- Ba2AuP in R-3m, (11-20) surface, 18.5 Å film: DFT-HSE06 specific surface energy 0.56 J m⁻²
- Al8Cr(001) slab in I4/mmm, #139, film thickness 7.8 Å: PET-OMat-S (machine-learned potential) specific surface energy 1.13 J m⁻²
- AgAs2 in P21/c, (001) surface, 11.6 Å film: DFT-r2SCAN specific surface energy 0.78 J m⁻²
- monoclinic Y2O3 in C2/m, (001) surface, 14.0 Å film: HISS (remark: doubtful: it includes the strain energy of another functional's geometry) specific surface energy 2.54 J m⁻² [expt.: Y2O3 (monoclinic, C2/m): mean surface energy 2.78 J/m² (surface enthalpy)]
- Mg2K2Si2O7(10-10) slab in P-31m, #162, film thickness 4.4 Å: MACE-MPA-0 (machine-learned potential) specific surface energy 0.76 J m⁻²
- IrPt4Pd3 in I4/mmm, (100) surface, 9.7 Å film: DFT-r2SCAN specific surface energy 2.10 J m⁻²
- CuAg2Co2(11-20) slab in R3m, #160, film thickness 8.0 Å: DFT-PBEsol specific surface energy 1.41 J m⁻²
- ZrPd2Sb in P63/mmc, (10-10) surface, 3.8 Å film: BEEF-vdW (remark: doubtful: it includes the strain energy of another functional's geometry) specific surface energy 1.42 J m⁻²
- PbTe2(010) slab in Pnnm, #58, film thickness 11.8 Å: BEEF-vdW (remark: doubtful: it includes the strain energy of another functional's geometry) specific surface energy 0.27 J m⁻²
- chalcopyrite GaAlAs2 in I-42d, (110) surface, 6.0 Å film: mBEEF (remark: doubtful: it includes the strain energy of another functional's geometry) specific surface energy 0.81 J m⁻²
- La2Pd2In in P4/mbm, (100) surface, 7.8 Å film: r²SCAN+SOC (remark: doubtful: it includes the strain energy of another functional's geometry) specific surface energy 1.21 J m⁻²
- AgPt4(10-11) slab in R-3m, #166, film thickness 7.2 Å: BEEF-vdW (remark: doubtful: it includes the strain energy of another functional's geometry) specific surface energy 1.64 J m⁻²
- B2NP(110) slab in Pmc2_1, #26, film thickness 10.0 Å: WC (remark: doubtful: it includes the strain energy of another functional's geometry) specific surface energy 0.75 J m⁻²
- RhPt in R-3m, (10-11) surface, 4.7 Å film: WC (remark: doubtful: it includes the strain energy of another functional's geometry) specific surface energy 2.49 J m⁻²
- Bi3SeS3(010) slab in P2_1/m, #11, film thickness 3.8 Å: DFT-HSE06 (remark: doubtful: it includes the strain energy of another functional's geometry) specific surface energy 0.14 J m⁻²
- La2OS2 in Cmc21, (010) surface, 22.9 Å film: SevenNet-l3i5 (machine-learned potential) specific surface energy 0.77 J m⁻²
- Ru5Ni2 in R-3m, (11-20) surface, 5.3 Å film: HSE03 (remark: doubtful: it includes the strain energy of another functional's geometry) specific surface energy 2.76 J m⁻²
- Rh3Mg2Si(010) slab in Cmmm, #65, film thickness 12.7 Å: DFT-HSE06 (remark: doubtful: it includes the strain energy of another functional's geometry) specific surface energy 1.94 J m⁻²
- Zn3BeSeTe3(010) slab in Cm, #8, film thickness 4.1 Å: vdW-DF3-opt1 (remark: doubtful: it includes the strain energy of another functional's geometry) specific surface energy 0.34 J m⁻²
- Sn2CuPd(11-20) slab in P-3m1, #164, film thickness 8.2 Å: DFT-HSE06 (remark: doubtful: it includes the strain energy of another functional's geometry) specific surface energy 1.02 J m⁻²
- AuAlS2 in P42/m, (101) surface, 16.7 Å film: WC (remark: doubtful: it includes the strain energy of another functional's geometry) specific surface energy 0.45 J m⁻²
- MgCdHgS3 in Imm2, (010) surface, 6.2 Å film: DFT-r2SCAN specific surface energy 0.49 J m⁻²
- Ni5Sc4Ca(110) slab in P4/mmm, #123, film thickness 4.5 Å: SevenNet-0 (machine-learned potential) specific surface energy 0.86 J m⁻²
- GaMo4GeC2(11-20) slab in P-6m2, #187, film thickness 6.2 Å: HISS (remark: doubtful: it includes the strain energy of another functional's geometry) specific surface energy 2.36 J m⁻²